Simulation summary

Ba2Si (space group P-62m) was studied in r2SCAN meta-GGA, where its ε2^inter(3 eV) equals 11 and its ε2^inter(5 eV) equals 4.1.

orthorhombic Y₆Zn₅Sn (space group Cmmm) was studied in r2SCAN meta-GGA, where its average Bader volume per Y atom equals 17.7 Å3, its average Bader volume per Zn atom equals 27.4 Å3 and its average Bader volume per Sn atom equals 36.9 Å3.

Within r2SCAN meta-GGA, tetragonal La₂TiPd₃Ge₄ (space group P4̄m2) is found to have a D(EF) of 0.47 per eV per atom.

monoclinic Mn₂(SO₄)(OH)₂ (space group C2/c) was studied in r2SCAN+U, where its principal EFG component Vzz at the Mn site equals -6.27 ×10²¹ V/m², its asymmetry parameter η of the Mn EFG tensor equals 0.44, its abs(CQ) for Mn equals 50.1 MHz, its highest pure quadrupole resonance frequency of manganese equals 14.5 MHz, its principal EFG component Vzz at the H site equals 3.98 ×10²¹ V/m² and its asymmetry parameter η of the H EFG tensor equals 0.02.

tetragonal La₄SnSb₂Te (space group I4̄m2) was studied in r2SCAN+rVV10, where its bare plasma frequency ωpl equals 1.46 eV, its RMS Fermi velocity equals 4.19 ×10⁵ m/s, its interconnect figure of merit ρλ equals 101 ×10⁻¹⁶ Ω m², its minimum plasma frequency equals 1.45 eV, its largest principal plasma frequency equals 1.47 eV and its ρλ product along the best axis equals 96.0 ×10⁻¹⁶ Ω m².

tetragonal Sr₅Ag₂Sn (space group I4/mcm) was studied in r2SCAN meta-GGA, where its Sr-4d N(EF) per eV per Sr atom equals 0.44, its Ag-4d N(EF) per eV per Ag atom equals 0.019, its Sn-5s N(EF) per eV per Sn atom equals 0.013 and its Sn-5p N(EF) per eV per Sn atom equals 0.63.

tetragonal CuAl₂Se₄ (space group P4̄2m) was studied in r2SCAN meta-GGA, where its colour parameter L* equals 40, its redness (a*) equals 3, its b* equals -11 and its metric chroma C*ab equals 12.

tetragonal ZrSnBi (space group P4/nmm) was studied in r2SCAN+rVV10, where its bulk modulus equals 90 GPa.